First-principles data

formula	case	method	total spin population on the H atoms [electrons]	total spin population on the O atoms [electrons]	total spin population on the Ta atoms [electrons]	total spin population on the Zr atoms [electrons]
monoclinic ZrO2	Ta-H pair (Ta_Zr–H_i), spin-1/2 center with charge -1 and roughly C1 symmetry	PBEsol on HSE06 geometries	0.01	0.26	0.49	0.25